formula  symmetry  system  functional  remark  result
monoclinic lanthanum gold germanide (LaAu₃Ge)  Cm  (0 1 0) slab, 6.5 Å film  hybrid DFT (HSE06)  -  calculated band gap 0.00 eV
tetragonal magnesium yttrium telluride (MgY₄Te₅)  I4/m  -  DFT-PBEsol  -  density of states within about 0.2 eV of the Fermi level 0.551 states/eV per atom; shear modulus (Hill average) 24.42 GPa; Young's modulus (Hill average) 64.82 GPa; elastic constant C11 125.8 GPa; elastic constant C12 39.15 GPa; elastic constant C13 20.74 GPa
(1 0 0)-oriented monoclinic Al₃PAs₂ surface  C2  5.9 Å film  hybrid DFT (HSE06)  -  calculated smallest direct gap 0.987 eV
(112̄0)-oriented rhombohedral Sr-Ni-Cu compound SrNiCu₂ surface  R3m  4.1 Å film  DFT-PBEsol  -  density of states within about 0.2 eV of the Fermi level 0.558 states/eV per atom
tetragonal AlPt₃  P4/mbm  Bi dopant on a Pt site (site 3 of 3), 1 in 24  PET-OMAD-S (machine-learned potential)  doubtful: a label or description may not fit the structure that was computed  substitution energy 1.56 eV
ScAlNb2O8  Cm  neutral O vacancy (site 3 of 8), 36-atom cell  DFT-PBEsol  doubtful: the result may have an error that comes from the set-up or the analysis  largest spin moment on one atom 0.500 μB
cubic titanium manganese iridium germanide (TiMnIrGe)  F4̄3m  -  PET-OMat-S (machine-learned potential)  -  volume 13.5 Å³ per atom
Zr8Sn  I4/mmm  (110) surface, 13.6 Å film  DFT-PBEsol  -  calculated band gap 0.00 eV
Rh3NiAl6  P3m1  -  DFT-PBEsol  -  density of states within about 0.4 eV of the Fermi level 0.469 states/eV per atom
weberite-type Na₂Te₂O₇  -  Zn dopant on a Na site (site 1 of 2), 1 in 8  hybrid DFT (HSE06)  -  calculated widest gap near the Fermi level 2.034 eV; calculated gap between filled and empty levels 0.000 eV
tetragonal lanthanum nickel silicide (LaNi₄Si₂)  I4/mcm  (1 0 1) slab, 12.8 Å film  PET-OMat-S (machine-learned potential)  -  surface energy 1.38 J/m²
(1 0 0)-oriented monoclinic Co-Ni-Zn compound Co₂Ni₈Zn surface  C2/m  6.1 Å film  PBEsol+DMFT  -  largest lasting moment of a d shell in the paramagnet 1.714 μB; largest instantaneous moment of a d shell 1.904 μB; mass enhancement of the quasiparticles 4.020